Calculated properties

the RuAl(110) slab with one W atom substituted at the Al site 4.2 Å below its Al/Ru-terminated surface was studied in r2SCAN+rVV10 on rescaled rev-vdW-DF2 geometries (remark: the same calculation in rev-vdW-DF2 missed its lab check on pure metals; the slab may have a lower magnetic state), where its substitution energy (W taken from solid W, Al returned to solid Al) equals 0.29 eV.